Computed values

formula, space group, case, functional, result
ordered ZnS0.75Se0.25, "P-4m2, tetragonal", under 8 GPa pressure, Stillinger-Weber (force field), frequency of the lowest Γ-point optical mode (negative values denote imaginary frequencies) 95.38 cm⁻¹
Y2NiAg, "Amm2, orthorhombic", sheared by +4.5% between the [001] and [100] axes, PBEsol, frequency of the lowest Γ-point optical mode (negative values denote imaginary frequencies) 96.55 cm⁻¹
CuSnAsTe, "R3m, rhombohedral", -, LDA, frequency of the lowest Γ-point optical mode (negative values denote imaginary frequencies) 38.94 cm⁻¹
SrGa4, "I4/mmm, tetragonal", -, r²SCAN, frequency of the lowest Γ-point optical mode (negative values denote imaginary frequencies) 37.70 cm⁻¹
InPd2Cu, "Fm-3m, cubic", -, PBEsol, frequency of the lowest Γ-point optical mode (negative values denote imaginary frequencies) 132.1 cm⁻¹
WSe3, "Im-3, cubic", "(001) in-plane biaxial strain of -3%, no out-of-plane cell relaxation", MACE-MPA-0 (machine-learned potential), frequency of the lowest Γ-point optical mode (negative values denote imaginary frequencies) 43.57 cm⁻¹
LiAuH2, R-3m, "-3% uniaxial strain along [11-20], other dimensions held", r²SCAN, frequency of the lowest Γ-point optical mode (negative values denote imaginary frequencies) 226.0 cm⁻¹
ScCu4In, "F-43m, cubic", "+2.4% uniaxial deformation along [001], cell otherwise fixed", HSE06, frequency of the lowest Γ-point optical mode (negative values denote imaginary frequencies) 96.94 cm⁻¹
Y2NBi, P4/nmm, "+2% biaxial strain in the (110) plane, other dimensions held", PBEsol, frequency of the lowest Γ-point optical mode (negative values denote imaginary frequencies) 46.79 cm⁻¹
Ru6GeSi2, "P-62m, hexagonal", -, PBEsol, frequency of the lowest Γ-point optical mode (negative values denote imaginary frequencies) 75.22 cm⁻¹; basal-plane resistivity due to electron-phonon scattering at 300 K 224.2 μΩ·cm; phonon resistivity ρph parallel to c at T = 300 K 87.32 μΩ·cm; EPC constant λ 0.666; electron mean free path λ (300 K) 2.158 nm
V2W2CN, "I-4m2, tetragonal", -, SevenNet-l3i5 (machine-learned potential), frequency of the lowest Γ-point optical mode (negative values denote imaginary frequencies) 78.28 cm⁻¹
AgZn2GaSe4, I-42m, "+2.4% uniaxial strain along [110], other dimensions held", HSE06, frequency of the lowest Γ-point optical mode (negative values denote imaginary frequencies) 49.76 cm⁻¹
Y2SnMoO8, I-4, -, r²SCAN, frequency of the lowest Γ-point optical mode (negative values denote imaginary frequencies) 113.0 cm⁻¹
Sc2MgO4, "R3m, rhombohedral", -, r²SCAN+D3(BJ)-ATM, frequency of the lowest Γ-point optical mode (negative values denote imaginary frequencies) 115.5 cm⁻¹; one-third of the trace of the high-frequency dielectric tensor 3.807; n∞ (orientational average) 1.951; optical anisotropy Δn (ne − no) -0.061
Zn3Cd2In2S8, "F222, orthorhombic", -, HSE06, frequency of the lowest Γ-point optical mode (negative values denote imaginary frequencies) 43.43 cm⁻¹
ScCo2Sn, "Fm-3m, cubic", "(001) in-plane biaxial strain of +3%, no out-of-plane cell relaxation", PET-OMat-S (machine-learned potential), frequency of the lowest Γ-point optical mode (negative values denote imaginary frequencies) 161.6 cm⁻¹